DD-RSH-CAM run on CsNa2CuO2 [I4/mmm], neutral Cu vacancy, 30-atom cell finished: computed largest eigenvalue gap in the neighborhood of the Fermi level = 2.423 eV, computed E_gap (HOMO-LUMO) = 0.777 eV, total spin magnetic moment of the cell = 1 Bohr magnetons, maximum spin magnetic moment on a single atom = 0.561 Bohr magnetons
HSE06 run on Ga₃P₂As [P3m1, trigonal], indium-on-gallium substitution (site 2 of 6), 1 in 24 finished: computed largest eigenvalue gap in the neighborhood of the Fermi level = 1.729 eV, computed E_gap (HOMO-LUMO) = 1.729 eV
HSE06 run on chalcopyrite MgGeP₂, cadmium-on-germanium substitution, 1 in 8 finished: computed largest eigenvalue gap in the neighborhood of the Fermi level = 2.017 eV, computed E_gap (HOMO-LUMO) = 0.000 eV; vs measured: undoped MgGeP2 (sphalerite, F-43m): band gap = 2.0 eV
HSE06 run on FeSi₂ [Cmce, orthorhombic] finished: computed largest eigenvalue gap in the neighborhood of the Fermi level = 1.614 eV, computed E_gap (HOMO-LUMO) = 1.614 eV; vs measured: band gap = 0.85 eV (orthorhombic β, 298 K, direct)